Calculated properties

According to a mean-field microkinetic model on r2SCAN+rVV10//rev-vdW-DF2 (worse than guessing on published processes), Ru(MeCp)2/HCOOH thermal ALD of Ru on Ru(0001) (doses: 10 Pa for 2 s then 100 Pa for 10 s, with 5 s purges) (remark: this model missed its lab check; the model has no sink for the precursor's carbon, so any that stays limits growth; no growth of Ru, with solid C favoured; that may be false, as this functional puts deposition too far uphill) has a net Ru loading per cycle at T = 100 °C of 0.00 atoms/nm², a net Ru loading per cycle at T = 200 °C of 0.00 atoms/nm² and a net Ru loading per cycle at T = 300 °C of 0.00 atoms/nm².
According to r2SCAN, an O atom (neighbours Ga at 1.89 Å (which has 4 O), In at 2.14 Å (6 O), In at 2.18 Å (5 O), In at 2.47 Å (6 O)) in amorphous phase of In-Ga-Zn-O with 1:2:1 cation stoichiometry (quenched structure 4, no defects) (remark: not checked against measurements; a learned potential made the glass) has a ΔEB(O 1s, initial state) with respect to the pristine-film O average of 0.39 eV.
According to r2SCAN+rVV10 with PBEsol's Born charges and ε∞, perovskite CaTiO3 with 1 Ti replaced by Hf in a supercell of 8 formula units (stress-free, space group P1, pseudocubic axes a ≤ b ≤ c, single domain at 0 K and fixed strain) (remark: this method missed its lab check; functionals disagree on how polar it is; the cell is polar, so this may be a frozen ferroelectric's response; r2SCAN+rVV10 overestimates undoped CaTiO3's permittivity) has a lowest principal value of the static dielectric constant κ of 123, an intermediate principal value of the static permittivity tensor of 140 and an ε_static (largest eigenvalue) of 188.
At the r2SCAN+rVV10 level, the reaction Si-N + HF → Si-F + H-N of one molecule with one Si-N bond in amorphous SiBCN with 8% H (modelled as Si28B24N54C8H10) (at one 1.8 Å bond picked for a low transition state, with the attacked Si bonded to 3 N and 1 C, and the leaving N to 3 Si at angles of 100° and 107° to the bond, before the molecule comes) (remark: the glass is a bond-switching model) shows a net Bader charge of the silicon atom under attack of 2.99 e and a Bader effective charge of the departing N atom of -2.25 e.
According to scalar-relativistic LDA, a two-atom system of uncharged Sc and Cr in free space (pair energy minus the sum of the isolated-atom energies, lowest state found) (remark: not checked against measurements) has a V(r = 0.5 Å) of 959.2 eV, a V(r = 0.6 Å) of 525.9 eV, a V(r = 0.7 Å) of 281.6 eV, a V(r = 0.8 Å) of 159.7 eV, a V(r = 0.9 Å) of 96.26 eV and a V(r = 1 Å) of 56.91 eV.
According to r2SCAN, Hf substituting for Ga in corundum-type gallium oxide (charge state +1) has a Hf off-site displacement Δr of 0.02 angstrom.
At the ωB97M-V//ωB97X-D3(BJ) level, electron-impact dissociative attachment of RuOCl3 gas forming RuCl3 and O⁻ (remark: not checked against measurements; unsure, as CCSD(T) disagrees) shows a 0 K thermochemical threshold energy of 2.43 eV.
According to scalar-relativistic r2SCAN, a two-atom system of uncharged Ne and S in free space (most stable electronic state found, plus sign indicates excess positive charge on the S side) has a dipole moment μ at an interatomic distance of 0.1 Å of 3.41 D, a dipole moment μ at an interatomic distance of 0.125 Å of 2.76 D, a dipole moment μ at an interatomic distance of 0.15 Å of 2.23 D, a dipole moment μ at an interatomic distance of 0.2 Å of 1.59 D, a dipole moment μ at an interatomic distance of 0.25 Å of 1.31 D and a dipole moment μ at an interatomic distance of 0.3 Å of 1.26 D.
According to transition-state theory on rev-vdW-DF2//r2SCAN+rVV10, the reaction CH3O3S* + H2O → MeSO3H + OH* at a full inhibitor layer of methanesulfonic acid (bound by MeSO3H + OH* → CH3SO3* + H2O; 3.4 per nm²) on amorphous SiO2 with 4.1 OH per nm² (1.45 nm² cell, gas at 10 Pa) (remark: r2SCAN+rVV10 missed its lab check on layers' densities and losses; one patch of a glass that a learned potential made; the loss may only thin the layer; the slab has a lower form) has a log10(net TOF / s⁻¹) at 150 °C, without competing reactions of -5.4, a log10(net TOF / s⁻¹) at 250 °C, without competing reactions of -4.4, a log10(net TOF / s⁻¹) at 350 °C, without competing reactions of -3.7 and a log10(net TOF / s⁻¹) at 450 °C, without competing reactions of -3.2.
According to LAK on r2SCAN geometries, a Ga atom (bonded to 4 O; 3.87 Å from the defect) at an O vacancy (charge +2; the missing O was bonded to 1 In, 1 Ga and 1 Zn; nearest metals In at 2.2 Å, Ga at 2.5 Å, Zn at 2.7 Å, Zn at 3.0 Å and Ga at 3.8 Å) in amorphous phase of In-Ga-Zn-O with 1:3:2 cation stoichiometry (remark: such values missed their lab check; a learned potential made the glass; includes a lasting rearrangement of the glass) has a ⁷¹Ga QCC (C_Q) of -18.2 MHz.
According to LDA, wurtzite AlN with In on 8.33% of the cation sites ((0001) film at +1% biaxial strain, one quasi-random Al44In4N48 cell) (remark: the same calculation in r2SCAN+rVV10 missed its lab check) has a high-frequency dielectric constant perpendicular to the c axis of 4.69 and an ε∞,∥ of 4.89.
At the r2SCAN+rVV10 level, the reaction Si-O + HBr → Si-Br + H-O of one molecule with one Si-O bond in porous carbon-doped oxide (SiCOH) with a methyl-to-silicon ratio of 2:3 (Si27C18O45H54 supercell) (one representative site, d(Si–O) = 1.61 Å, ∠Si–O–Si = 143°, attacked Si bound to 4 O, leaving O to 2 Si) (remark: this method missed its lab check on reaction energies; the glass is a bond-switching model) shows a reaction energy relative to the gas-phase molecule and the pristine glass (negative = exothermic) of 0.43 eV.
According to harmonic transition-state theory on optB88-vdW//rev-vdW-DF2, the reaction CHOH* → CH* + OH* on Si-terminated NbSi2(10-12) (remark: the same calculation in rev-vdW-DF2 missed its lab check on barriers) has a log10 of the reverse rate coefficient in s⁻¹ per surface site at 300 °C, for unit coverages of the reacting species of -8.6.
According to r2SCAN, a Zn atom (bonded to 4 O; 3.66 Å from the defect) at an O vacancy (charge +2; the missing O was bonded to 3 In and 1 Zn; nearest metals Zn at 1.9 Å, In at 1.9 Å, In at 2.6 Å, In at 2.9 Å and In at 3.0 Å) in amorphous phase of In-Ga-Zn-O with 3:1:2 cation stoichiometry (remark: not checked against measurements; a learned potential made the glass; without the cell's charged background, about 0.2 eV higher per unit of positive charge; with the core hole its sign may differ) has a ΔEB(Zn 1s, initial state) with respect to the pristine-film Zn average of -0.04 eV and an initial-state Zn 1s core-level shift (CLS) from the same atom's binding energy in the pristine structure of 0.43 eV.
According to rev-vdW-DF2, Ti(CH3)I3* + H* → TiI3* + CH4* over the Al-terminated γ-TiAl (110) surface has a Ti-C bond length in the transition state (breaking bond) of 2.28 angstrom, a transition-state C–H distance for the bond being formed of 1.57 angstrom, a magnitude of the imaginary vibrational wavenumber at the saddle point, slab kept rigid of 1172 1/cm, a net QTAIM charge on the adsorbate in the transition state of -1.43 e and a zero-point energy correction to the forward activation energy of -0.04 eV.
At the ωB97M-V//ωB97X-D3(BJ) level, gaseous OsOF3 (name: trifluorooxoosmium) shows a cation relaxation energy (E_relaxed − E_neutral geometry) of -0.87 eV and a change in anion energy upon geometry optimization from the neutral structure of -0.41 eV.
According to r2SCAN+rVV10, O-deficient orthorhombic Pca2_1 Hf0.75Zr0.25O2 with uncompensated vacancies on 3.12% of the O sites (zero stress, single Hf24Zr8O62 SQS, single domain, axis 1 ∥ long axis, axis 3 ∥ P (fluorite reference)) has a piezoelectric tensor component e33 at fixed internal coordinates of 0.63 C/m2, an ionic contribution to the piezoelectric coefficient e33 of -2.43 C/m2 and a clamped-ion elastic constant C33 of 430 GPa.
According to ωB97M-V without VV10//ωB97X-D3(BJ), gaseous MnCl(CO) (name: carbonylchloromanganese) has a net dipole moment of 2.25 D.
According to r2SCAN with HSE06 band edges, Pd in an interstitial position in anatase (titanium dioxide) (remark: a lower state may be missing; less sure for a partly filled d or f shell; an unsure finite-size correction; the host's gap is unsure) has a (+4/+2) defect level above the top of the valence band of 1.39 eV and a (+4/+2) defect level below the bottom of the conduction band of 2.25 eV.
According to r2SCAN+rVV10, a freestanding ZrO2 membrane with (100) faces and 6 cation layers, derived from the monoclinic P21/c polymorph (adsorbate density 4 H2O/28 Å² on each face) (remark: not checked against measurements; some molecules are loosely bound and turn easily; sensitive to the arrangement of H) has an absolute difference in E_vac between the top and bottom surfaces of 0.09 eV and a Δ(E_vac − E_VBM) relative to the bare film (bulk VBM, mean of the two faces) of -0.06 eV.
According to rev-vdW-DF2, a 4-atom Pd cluster on bare AlN(10-10) (unreacted with the surface) (remark: the same calculation in r2SCAN+rVV10 missed its lab check) has an energy of the heaped or upright form less the flat-lying form of 0.20 eV.
At the transition-state theory on r2SCAN+rVV10 level, the reaction MoCl5 → MoCl4* + Cl* at a full inhibitor layer of trimethoxy(propyl)silane (bound by Si(nPr)(OMe)3 → SiC5H13O2* + CH2O* + ½ H2; 2.0 per nm²) on bare Mo(110) (1.54 nm² cell, gas at 10 Pa) (remark: not checked against measurements; an upper limit; the adsorbed precursor is ionized, so this holds only at about one per cell; the inhibitors move aside, over an unknown barrier; with estimated vibrations) shows a log10(net TOF / s⁻¹) at 250 °C, without competing reactions of 4.1, a log10(net TOF / s⁻¹) at 400 °C, without competing reactions of 4.1 and a log10(net TOF / s⁻¹) at 550 °C, without competing reactions of 4.0.
According to ωB97M-V//ωB97X-D3(BJ), the gas-phase dissociation FeCpH⁻ → FeCp⁻ + H (remark: not checked against measurements) has a dissociation energy (T = 0 K) of 3.23 eV.
According to transition-state theory with Eckart tunneling on ωB97M-V//ωB97X-D3(BJ), the gas-phase reaction MoOF4 + SiH(OSiH3)3 → MoO(Si(OSiH3)3)F3 + HF (second reactant: a molecular model of a hydride; surface modeled: silica) (remark: not checked against measurements; another of the model's groups binds in the highest saddle, which may lie too low) has a log₁₀ reaction probability per collision (100 °C, high-pressure limit) of -28.9, a log₁₀ reaction probability per collision (200 °C, high-pressure limit) of -24.1, a log₁₀ reaction probability per collision (300 °C, high-pressure limit) of -20.9 and a log₁₀ reaction probability per collision (400 °C, high-pressure limit) of -18.6.